Calculated properties

## cubic dititanium carbide, r2SCAN structure
r²SCAN results
ballistic conductance per unit area across the (001) plane: 0.299 ×10¹⁵ S/m²
ballistic conductance per unit area across the (110) plane: 0.309 ×10¹⁵ S/m²
ballistic conductance per unit area across the (111) plane: 0.324 ×10¹⁵ S/m²

## SiN:H (amorphous, H content 20 at.%, model Si44N62H26), one CO molecule, at one cell's lowest site, centred 2.26 Å from the nearest atom of the undisturbed glass, closest contact C to H 2.28 Å
PBE0-D3(BJ) on r2SCAN+rVV10 geometries results
remark: not checked against measurements; the glass is a bond-switching model; for the intact gas, which may also react with the glass
E_sol (vs. free gas, < 0 if bound): -0.08 eV